Calculated properties

* monoclinic Mo2WNb2 [C2/m, monoclinic], (100) slab, t_film = 6.5 Å: revPBE D(E) averaged from about 0.2 eV below to about 0.2 eV above E_F 0.963 states/eV per atom
* hcp platinum [P6_3/mmc, hexagonal], (11-20) slab, t_film = 6.9 Å: DFT (PBE) D(E) averaged from about 0.2 eV below to about 0.2 eV above E_F 1.727 states/eV per atom
* tetragonal Ni2LaP2 [I4/mmm, tetragonal]: DFT (PBEsol) D(E) averaged from about 0.2 eV below to about 0.2 eV above E_F 0.389 states/eV per atom
* titanium monosulphide, (11-20) film, ~8 Å thick, outermost S replaced by Se: DFT-LDA D(E) averaged from about 0.2 eV below to about 0.2 eV above E_F 1.011 states/eV per atom, spin polarisation in the vicinity of the Fermi level 21.36 %, max. atomic spin moment m_s 0.541 μB
* FeB-type NiY, (001) slab, t_film = 8.1 Å: DFT (PBE) (remark: doubtful: the k-mesh, or the interpolation on it, may be too coarse) D(E) averaged from about 0.2 eV below to about 0.2 eV above E_F 0.733 states/eV per atom
* vanadium(IV) oxide, (100) film, ~9 Å thick, outermost O replaced by Se: AM05 D(E) averaged from about 0.2 eV below to about 0.2 eV above E_F 0.465 states/eV per atom, spin polarisation in the vicinity of the Fermi level 73.60 %, max. atomic spin moment m_s 1.412 μB
* orthorhombic barium monosilicide [Cmcm, orthorhombic], (100) slab, t_film = 7.4 Å: DFT (PBEsol) D(E) averaged from about 0.2 eV below to about 0.2 eV above E_F 0.849 states/eV per atom
* Ti3Nb2N5 [Immm]: r2SCAN+rVV10 D(E) averaged from about 0.2 eV below to about 0.2 eV above E_F 0.433 states/eV per atom
* orthorhombic MoWN2 [Imm2, orthorhombic], (100) slab, t_film = 8.6 Å: optB88-vdW D(E) averaged from about 0.2 eV below to about 0.2 eV above E_F 0.589 states/eV per atom
* CsCl-type FeCo: WC D(E) averaged from about 0.2 eV below to about 0.2 eV above E_F 0.754 states/eV per atom, mean carrier speed at the Fermi energy 3.751 10⁵ m/s, spin polarisation in the vicinity of the Fermi level -57.63 %, max. atomic spin moment m_s 2.738 μB [experimental value: ordered moment 2.9 μB (for Fe, ordered alloy, neutron diffraction and magnetometer)]
* Ag2In3 [P-3m1], (10-10) surface, 4.1 Å film: DFT (PBEsol) D(E) averaged from about 0.2 eV below to about 0.2 eV above E_F 0.676 states/eV per atom
* tetragonal AlZnMn2 [P4/mmm, tetragonal], (110) slab, t_film = 3.8 Å: DFT-LDA D(E) averaged from about 0.2 eV below to about 0.2 eV above E_F 0.994 states/eV per atom, spin polarisation in the vicinity of the Fermi level -56.68 %, max. atomic spin moment m_s 3.614 μB
* Fe2Cr, (10-10) film, t_film ≈ 10 Å, surface ∥ parent {211}_cubic: DFT (PBE) (remark: doubtful) D(E) averaged from about 0.2 eV below to about 0.2 eV above E_F 1.026 states/eV per atom, spin polarisation in the vicinity of the Fermi level 5.71 %, max. atomic spin moment m_s 2.532 μB
* tetragonal CuNiCo [I4mm, tetragonal], (100) slab, t_film = 6.2 Å: DFT (PBEsol) D(E) averaged from about 0.2 eV below to about 0.2 eV above E_F 1.115 states/eV per atom, spin polarisation in the vicinity of the Fermi level -67.66 %, max. atomic spin moment m_s 1.852 μB
* hexagonal Mo2WC3 [P-6m2, hexagonal], (11-20) slab, t_film = 8.6 Å: DFT (PBEsol) D(E) averaged from about 0.2 eV below to about 0.2 eV above E_F 0.413 states/eV per atom
* elemental rhodium, (111) film, ~11 Å thick, outermost Rh replaced by Ir: DFT-LDA D(E) averaged from about 0.2 eV below to about 0.2 eV above E_F 1.326 states/eV per atom
* Ag2In5, (001) film, about 7 Å thick ({210} on the underlying cubic axes): DFT (PBE) (remark: doubtful) D(E) averaged from about 0.2 eV below to about 0.2 eV above E_F 0.389 states/eV per atom
* TaW6 [Fmmm]: r2SCAN meta-GGA D(E) averaged from about 0.2 eV below to about 0.2 eV above E_F 0.361 states/eV per atom
* palladium, (110) slab, t_film = 12.5 Å: DFT (PBE) D(E) averaged from about 0.2 eV below to about 0.2 eV above E_F 2.310 states/eV per atom
* cubic CoMoSi [F-43m, cubic], (110) slab, t_film = 9.7 Å: DFT (PBEsol) (remark: doubtful) D(E) averaged from about 0.2 eV below to about 0.2 eV above E_F 0.596 states/eV per atom
* orthorhombic NiHfSi2 [Pmn2_1, orthorhombic]: DFT (PBEsol) D(E) averaged from about 0.2 eV below to about 0.2 eV above E_F 0.281 states/eV per atom
* CeTiS2 [R-3m]: DFT (PBEsol) (remark: doubtful) D(E) averaged from about 0.2 eV below to about 0.2 eV above E_F 1.439 states/eV per atom
* marcasite iron ditelluride [Pnnm, orthorhombic], (001) slab, t_film = 7.7 Å: DFT (PBEsol) (remark: doubtful) D(E) averaged from about 0.2 eV below to about 0.2 eV above E_F 0.901 states/eV per atom
* orthorhombic NiPdSi2 [Pmc2_1, orthorhombic], (010) slab, t_film = 11.9 Å: AM05 D(E) averaged from about 0.2 eV below to about 0.2 eV above E_F 0.462 states/eV per atom
* trigonal PtSeTe [P3m1, trigonal], (11-20) slab, t_film = 3.9 Å: DFT (PBEsol) D(E) averaged from about 0.2 eV below to about 0.2 eV above E_F 0.471 states/eV per atom
* tetragonal WGeSi [I4mm, tetragonal], (110) slab, t_film = 4.6 Å: DFT (PBE) D(E) averaged from about 0.2 eV below to about 0.2 eV above E_F 0.925 states/eV per atom
* rhombohedral strontium disilicide [R-3m, rhombohedral]: PW91 D(E) averaged from about 0.2 eV below to about 0.2 eV above E_F 0.209 states/eV per atom, mean carrier speed at the Fermi energy 4.352 10⁵ m/s
* MnP-type tungsten monophosphide [Pnma, orthorhombic]: DFT (PBE) D(E) averaged from about 0.2 eV below to about 0.2 eV above E_F 0.395 states/eV per atom
* hexagonal CoRh [P-6m2, hexagonal]: r2SCAN+rVV10 D(E) averaged from about 0.2 eV below to about 0.2 eV above E_F 0.786 states/eV per atom, mean carrier speed at the Fermi energy 4.485 10⁵ m/s, spin polarisation in the vicinity of the Fermi level -51.11 %, max. atomic spin moment m_s 2.188 μB
* tetragonal elemental cadmium [I4/mmm, tetragonal], (110) slab, t_film = 13.6 Å: DFT-LDA D(E) averaged from about 0.2 eV below to about 0.2 eV above E_F 0.303 states/eV per atom
* Ti4CN [I-4m2], (100) surface, 6.2 Å film: r2SCAN meta-GGA D(E) averaged from about 0.2 eV below to about 0.2 eV above E_F 0.622 states/eV per atom
* orthorhombic LiB2C4 [Amm2, orthorhombic]: DFT (PBEsol) D(E) averaged from about 0.2 eV below to about 0.2 eV above E_F 0.224 states/eV per atom